With PBEsol ΔSCF on r2SCAN+rVV10 geometries, we obtain for an O atom (in C4FeO4; bonded to C; O-C 1.14 Å; one of 2 alike) of the adsorbed product of the step Fe(CO)5 → Fe(CO)4* + CO on OH-terminated α-cristobalite SiO2(101) bearing 4.9 single Si–OH groups per square nanometer (surface concentration Γ = 0.61 nm⁻²) (remark: not checked against measurements; the product may have lower forms; less sure, as electrons probably drifted into a level that the hole pulls down) a core-level O 1s binding-energy shift (relative to O bonded to C in gaseous Fe(CO)5, a mean over 5 such atoms) of -0.95 eV. With r2SCAN+rVV10, we obtain for a neutral O atom on C's site in hydrogen-covered (11-20) surface of 4H-SiC (cell area 1.07 nm²) (remark: includes a rearrangement of the surface; its k-points omit Γ, so the gap may be too wide; the dopant has lost some of that site's bonds) a highest occupied level of the slab (with O in the fifth atomic layer, relative to vacuum) of -4.31 eV and a lowest unoccupied level of the slab (with O in the fifth atomic layer, relative to vacuum) of -2.03 eV. With LDA on r2SCAN+rVV10 geometries, we obtain for an unsupported 4-cation-layer (011) slab cleaved from ferroelectric o-Hf0.5Zr0.5O2 (Pca21) (polar axis along c, alternating Hf and Zr planes, 3 H2O adsorbed on each surface and 1 H⁺ transferred from the positive to the negative surface per 37 Å² cell) (remark: not checked against measurements; the bare film is only metastable) an energy change from the bare film (per cell, taking up H2O, negative if favorable) of -11.514 eV. With r2SCAN with semicore states, we obtain for an O atom (bonded to 2 Ga and 1 Zn at 1.83 to 1.95 Å) in a-GaZnO (Ga:Zn = 1:5) (non-defective cell, melt-quench realization 3) (remark: such values missed their lab check; a learned potential made the glass) a quadrupole coupling C_Q of ¹⁷O of 4.27 MHz. Calculations on a heterostructure of monolayer SnS2 on polar monolayer CuInP2Se6 (√3×√3/1×1 supercell, twist angle 30°, polar layer strained to match, its polarization pointing away from SnS2, which is on its Cu-free side) with rev-vdW-DF2 (remark: not checked against measurements; sensitive to the choice of valence shells) yield an interlayer binding energy of 18.06 meV/Å² and an interlayer spacing between the facing atomic planes of 3.030 Å. With harmonic transition-state theory on r2SCAN+rVV10//rev-vdW-DF2, we obtain for the reaction RhCp(CO)2* → Rh(cyclo[CCHCHCHCH])(CO)2* + H* on Rh(211) (remark: the same calculation in rev-vdW-DF2 missed its lab check on barriers; an adsorbate's ring lies on the surface, and has nearly left its metal; the barrier may be too low, as DFT didn't follow the whole path; it probably has a faster way to split; the slab's lower magnetic state isn't used) a log10 of the backward rate constant in s⁻¹ (300 °C, per site at unit coverages) of 8.4. Calculations on decohesion between adjacent (211) planes in LiF (space group #225) (cleaved between atomic layers 0.81 Å apart, each surface terminated by both Li and F) with r2SCAN+rVV10 on r2SCAN geometries (remark: not checked against measurements) yield a rigid work of separation (both faces together, unrelaxed) of 4.37 J/m² and a peak traction (in rigid separation, estimated at r2SCAN's peak opening) of 22.5 GPa. Calculations on the wet-etch scission of the Si-N bond in the silicon-rich nitride cluster Si(SiH3)3-NHSiH3 by H3PO4 (direct reaction in 1 M etchant without forming an adduct, 3 extra explicit solvent waters) with ωB97M-V/SMD//B3LYP-D4 (remark: this method missed its lab check; no saddle was found, so a constrained structure stands in for it) yield an electronic energy of the transition state relative to the separated reactants (Si-O forms and Si-N breaks) of -18.2 kJ/mol. Calculations on P-for-Si substitutional defect at the coincidence heterointerface between C54 TiSi2(001) and Ti-terminated TiN(111) (one solute atom per 1.38 nm², matched at 7:19 surface cells, rotated by 4.2°, TiN strained by -3.1% and -3.6%, with a the shortest axis and c the longest) with GGA-PBEsol (remark: the same calculation in r2SCAN missed its lab check; an idealized interface, with no sites tried inside the TiN; the host has moments that may be an artifact; the interface was relaxed in a higher electronic state; the conductor would break within itself first) yield a Rice-Wang change in the work of separation per solute atom (negative if embrittling) (solute on the TiN fracture surface) of -0.13 eV. With rev-vdW-DF2, we obtain for the reaction 5 MoO2Br2(g) + 18 SiH3N(CH3)2(g) → Mo5Si3(s) + 18 CH3NCH2(g) + 5 SiBr2(g) + 10 SiO(g) + 36 H2(g) (remark: this method missed its lab check, putting depositions too far uphill) an electronic reaction energy of 38.22 eV, a reaction free energy with each gas at 1 bar (200 °C) of 5.06 eV, a reaction free energy with each gas at 1 bar (300 °C) of -0.85 eV and a reaction free energy with each gas at 1 bar (400 °C) of -6.80 eV. Calculations on S replacing O adjacent to Si replacing Hf in monoclinic HfO2 (space group #14) (charge +1, spin 1/2, on the O site with 4 Hf at a mean 2.20 Å, about C1 symmetry, nucleus: Hf with 6 O at 1.99 to 2.22 Å and 1 S at 2.57 Å, 2.57 Å from the atom with the most spin) with PBEsol on HSE06 geometries (remark: this charge is never the stable one) yield a net spin on the atom (in its Voronoi cell) of 0.021 electrons. Calculations on Ta replacing Al in sapphire (Al2O3) (charge 0, spin 1, about C3 symmetry, nucleus: Ta with 6 O at 2.04 to 2.12 Å, part of the defect and with the most spin) with r2SCAN on HSE06 geometries yield a net spin on the atom (in its Voronoi cell) of 1.401 electrons. Calculations on a Zn atom (bonded to 4 O; 2.84 Å from the defect) at interstitial H (charge -1; as H on metal; nearest metals In at 1.7 Å, Ga at 2.6 Å, In at 2.7 Å, Ga at 2.8 Å and Zn at 2.8 Å) in In-Ga-Zn oxide (amorphous, 1:4:1 metal atomic ratio) with r²SCAN (remark: such values missed their lab check; a learned potential made the glass; usually not the lowest form at this charge) yield a quadrupole coupling C_Q of ⁶⁷Zn of 14.7 MHz and a field-gradient asymmetry η of 0.27. Calculations on an ordered monolayer of the sulfonic acid C12H26O3S (R-SO3H → RSO3* + ½ H2, R = dodecyl) on bare NiAl(110) surface (2-molecule cell, 3.46 molecules/nm²) with rev-vdW-DF2 yield a number of gauche bonds in the tails of 0 per cell, a mean number of bonds to the surface of 2 per molecule and a mean bond length from the molecule's O to the surface's Al of 1.92 Å. Calculations on the reaction I* + H* → HI(g) (recombinative desorption) at the two atoms of one dimer (Ge-I and Ge-H) on otherwise Cl-covered Ge(001)-2×1 (2.56 nm² cell) with RPBE//r2SCAN+rVV10 (remark: r2SCAN+rVV10 missed its lab check on barriers; the saddle covers only part of the step) yield an activation barrier of 1.23 eV, a reverse barrier (from the adsorbed products) of 0.20 eV and an overall barrier (largest rise from any state to a later one, desorption included) of 1.36 eV. With r2SCAN+rVV10, we obtain for polar orthorhombic (Pca21) Hf0.5Zr0.5O2 with Ga on 6.25% of the cation sites and P on 6.25% of the cation sites (mechanically free, single Hf14Zr14Ga2P2O64 SQS, monodomain, long axis as 1, polarization as 3, sign of P taken from the fluorite reference) (remark: not checked against measurements) a piezoelectric constant d31 of -4.0 pm/V, a piezoelectric constant d32 of -3.3 pm/V, a piezoelectric constant d15 of -2.2 pm/V and a piezoelectric constant d24 of 8.4 pm/V. With rev-vdW-DF2, we obtain for the band of the Mo-Cl stretch of Cl bonded to Mo (one mode per cell) at the reacting site after the step MoOCl4 → MoOCl3* + Cl* on bare Ir(111) (1.0 nm² cell) (remark: such values missed their lab check in r2SCAN+rVV10; the product may have lower forms) a harmonic wavenumber of 373 cm-1. With RPBE//rev-vdW-DF2, we obtain for adsorbed H on Cl-precovered (6.3 nm⁻²) Si-terminated RhSi(011) of MnP type (cell axes ordered b < a < c) (supercell area of 1.58 nm²) (remark: the same calculation in rev-vdW-DF2 missed its lab check on clean surfaces) a formation energy (against H2(g)) of -0.19 eV and a change in adsorption energy from the clean surface (positive if weaker) of 0.04 eV. With HSE06 on r2SCAN+rVV10 geometries, we obtain for ZrO2:Er (Pca2₁, 6.25% cation-site substitution, 1.56% of O sites vacant for charge balance) (biaxially strained (+2%) (001) film, single Zr30Er2O63 SQS, coherent polarization reversal, O-crossing path through Pbcm (cation planes traversed)) (remark: not checked against measurements) a switching barrier of 179.7 meV per formula unit. Calculations on CH3CCHC adspecies on the Al termination of Ni2Al3(10-11) with rev-vdW-DF2 yield a net Bader charge on the adsorbate of -2.90 e, a work function change on adsorption (one adsorbate per 1.21 nm²) of 0.13 eV and a highest harmonic wavenumber of the adsorbate of 2959 cm-1. With HSE06 on r2SCAN geometries, we obtain for an O atom (bonded to 1 In, 1 Ga and 1 Zn; 2.68 Å from the defect) at interstitial H (charge +1; as a hydroxyl; nearest metals Zn at 2.5 Å, Ga at 2.5 Å, Zn at 2.5 Å, In at 2.7 Å and In at 2.7 Å) in In-Ga-Zn oxide (amorphous, 2:1:2 metal atomic ratio) (remark: such values missed their lab check; a learned potential made the glass; includes a lasting rearrangement of the glass) a quadrupole coupling C_Q of ¹⁷O of 4.38 MHz. Calculations on bond scission in Ru(CH2CHCHCH2)(CO)3* to give Ru(CH2CHCHCH2)(CO)2* and CO* on Ru(0001) with a pre-existing NH adlayer of density 7.5 nm⁻² (supercell area of 1.59 nm²) with harmonic transition-state theory on optB88-vdW//rev-vdW-DF2 (remark: the same calculation in rev-vdW-DF2 missed its lab check on clean surfaces' barriers; the layer has a lower arrangement that the search missed; may be too fast, as any rise to the separated fragments isn't counted) yield a log10 of the reaction probability per collision from the gas (300 °C, if the layer doesn't block it) of 0.0. Calculations on gaseous Y(NHMe)3 (name: tris(methylamido)yttrium) with binary-encounter-Bethe (BEB) theory on Hartree-Fock orbitals with an ωB97M-V threshold (remark: not checked against measurements) yield a total electron-impact ionization cross section at 50 eV of 19.4 Å², a total electron-impact ionization cross section at 70 eV of 20.6 Å², a total electron-impact ionization cross section at 100 eV of 20.1 Å², a total electron-impact ionization cross section at 200 eV of 16.0 Å², a total electron-impact ionization cross section at 500 eV of 9.39 Å² and a total electron-impact ionization cross section at 1000 eV of 5.69 Å². With HSE, we obtain for Al replacing Si adjacent to P replacing Si in sinoite (Si2N2O) (charge +1, spin 1/2, about C1 symmetry, nucleus: P with 1 O at 1.52 Å and 3 N at 1.64 to 1.65 Å, part of the defect, 4.05 Å from the atom with the most spin) (remark: the isotropic part lacks core polarization) a principal ³¹P hyperfine value (smallest in size) of -0.23 MHz, a principal ³¹P hyperfine value (middle in size) of -1.39 MHz and a principal ³¹P hyperfine value (largest in size) of -1.46 MHz. With LAK on r2SCAN geometries, we obtain for an O atom (bonded to 2 In and 1 Ga at 1.81 to 2.13 Å) in a-InGaO (In:Ga = 3:1) (non-defective cell, melt-quench realization 6) (remark: such values missed their lab check; a learned potential made the glass) a quadrupole coupling C_Q of ¹⁷O of 4.99 MHz. With HSE, we obtain for wurtzite ZnO alloyed with Li and Ga at 16.7% and 16.7% of the cation sites, respectively (single-domain, fully relaxed Zn32Li8Ga8O48 supercell, one special quasi-random structure) (remark: not checked against measurements) an elastic constant C11 of 180 GPa, an elastic constant C12 of 91 GPa, an elastic constant C13 of 78 GPa, an elastic constant C33 of 175 GPa and an elastic constant C44 of 43 GPa. Calculations on an O atom (neighbours Ga at 1.84 Å (which has 4 O), Ga at 1.86 Å (5 O), In at 2.22 Å (6 O)) in amorphous In-Ga-Zn oxide (In:Ga:Zn = 1:3:2) (defect-free, quenched sample 8, 1 eV broadening, energy scale calibrated to ZnO's measured peak) with LAK with a full core hole on r2SCAN geometries (remark: such values missed their lab check; a learned potential made the glass) yield an onset of the O K-edge absorption (where the cross-section reaches 0.25 Mb) of 532.48 eV, a centroid of the O K-edge absorption (over 528 to 548 eV) of 538.82 eV, a peak energy of the O K-edge absorption (1st of 2 peaks) of 534.3 eV and a peak energy of the O K-edge absorption (2nd of 2 peaks) of 539.5 eV. Calculations on the aqueous cleavage of the Hf-O bond of Hf(OH)3-OHf(OH)3 (a cluster model of HfO2) by NH2OH (by its O) (3 further explicit waters, etchant at 1 mol/L, a path on which the metal first binds the new group) with r2SCAN-D4/SMD//B3LYP-D4 (remark: this method missed its lab check; the metal has fewer neighbors than in many solids, so may react far more easily than its film; the metal may hold too few waters; ωB97M-V's barriers on metals are below measured ones; forms with a further bridge, which can be much lower, were left out) yield a Gibbs energy barrier at 25 °C (largest rise from the reactants or any minimum reached first) of 49.4 kJ/mol and a log10 of the Eyring rate per bond in s⁻¹ (25 °C, 1 mol/L of etchant) of 4.1. With r²SCAN, we obtain for an O atom (bonded to 1 In, 2 Ga and 1 Zn; 2.91 Å from the defect) at an O vacancy holding one H (charge -1; as H on metal; the missing O was bonded to 1 In and 2 Ga; nearest metals Ga at 1.9 Å, In at 2.0 Å, Ga at 2.5 Å, Zn at 2.7 Å and In at 3.1 Å) in amorphous In-Ga-Zn oxide (In:Ga:Zn = 1:2:1) (remark: not checked against measurements; a learned potential made the glass; metals trap two of the electrons, and in HSE06 such forms are almost never as stable as charge +1; includes a lasting rearrangement of the glass; without the cell's charged background, about 0.2 eV higher per unit of positive charge; with the core hole its sign may differ) an initial-state O 1s binding-energy shift (relative to its element's mean in the defect-free film) of 0.43 eV and an initial-state O 1s binding-energy shift (relative to the same atom without the defect) of -0.10 eV. With rev-vdW-DF2, we obtain for an ordered monolayer of the sulfonic acid C6H6O3S (R-SO3H → RSO3* + H*, R = phenyl, H* on a surface anion) on bare tetragonal SrTiO3(001), SrO-ended (3-molecule cell, 4.95 molecules/nm²) (remark: this kind of calculation missed its lab check; such tilts were far too large; includes a rearrangement of the surface) a mean tilt of the tails from the surface normal of 15.7 degrees. With HSE, we obtain for Tc replacing Ti in rutile (TiO2) (charge -1, spin 1, about D2h symmetry, nucleus: Ti with 6 O at 1.93 to 1.99 Å, 3.58 Å from the atom with the most spin, mean of 4 alike) (remark: hardly checked against measurements for such a metal; much of the isotropic part may be the PAW potential's error; the orbital term is left out, and may be large) a principal ⁴⁷Ti hyperfine value (smallest in size) of -0.01 MHz, a principal ⁴⁷Ti hyperfine value (middle in size) of -0.34 MHz, a principal ⁴⁷Ti hyperfine value (largest in size) of -0.96 MHz and a core-polarization part of the isotropic ⁴⁷Ti hyperfine coupling of 0.58 MHz. With rev-vdW-DF2, we obtain for the reaction Hf(CH3O)(MeCp)2* → Hf(MeCp)2* + CH3O* on Si-terminated HfSi(210) (axes b < c < a) a Hf-O distance in the transition state (breaking bond) of 3.71 Å, a magnitude of the transition state's imaginary frequency (rigid slab) of 11 cm-1, a net Bader charge on the adsorbate in the transition state of -0.24 e and a zero-point correction to the forward barrier of -0.08 eV.